Calculated properties

Compound; Case; Method; Remark; Largest eigenvalue of the on-site force-constant matrix (all other atoms held fixed) [eV/Å²]; on-site force constant along the intermediate principal axis (all other atoms fixed) [eV/Å²]; Smallest eigenvalue of the on-site force-constant matrix with all other atoms held fixed [eV/Å²]
diamond-cubic germanium; N–N defect pair (NGe–NGe), at the measured lattice, charge 0, D3d symmetry, atom: the other of the defect's two N, with 3 Ge as neighbours; r²SCAN; "a nearby empty level may soften the modes too much; the cell may be too small"; 15.1; 15.1; 3.21